First-principles data

Calculations on orthorhombic GaAl₃As₄ (#38) with vdW-DF3-opt1 yield a calculated smallest direct gap of 0.971 eV. As measured, Ga0.25Al0.75As (alloy, F-43m) has a smallest direct gap of 2.42 eV (300 K, Schottky barrier photoresponse). Calculations on B11 TiAg (P4/nmm) (+3.6% shear strain between [100] and [001]) with MACE-MPA-0 (machine-learned potential) yield a lowest optical phonon at the zone centre (negative if imaginary) of 81.42 cm⁻¹. With vdW-DF3-opt1, we obtain for hexagonal PtGeSi (#189) a density of states within about 0.2 eV of the Fermi level of 0.347 states/eV per atom. Calculations on trigonal NbSnS₂Se₂ (#164) (-2.4% equibiaxial strain in (0001)) with PBEsol+DMFT yield a largest lasting moment of a d shell in the paramagnet of 0.182 μB, a largest instantaneous moment of a d shell of 1.710 μB and a mass enhancement of the quasiparticles of 1.134. Calculations on orthorhombic TiSSe (#31) (at the lattice parameters of SnSSe) with rVV10 (remark: without LO-TO splitting) yield a highest zone-center phonon of 335 cm⁻¹. Calculations on tetragonal Hf₃SnO₈ (#121) (+2.4% equibiaxial strain in (001)) with PET-OMat-S (machine-learned potential) yield a volume of 12 Å³ per atom. Calculations on rhombohedral Au₂Cd₃ (#166) with HSE yield a volume of 20 Å³ per atom. Calculations on trigonal MgBeZnSe₃ (#156) ([1-100], [0001] shear strain component = +3.6%) with GGA-PBEsol yield a lowest optical phonon at the zone centre (negative if imaginary) of 42.30 cm⁻¹, a mean electronic relative permittivity of 6.048 and a long-wavelength refractive index (mean over directions) of 2.459.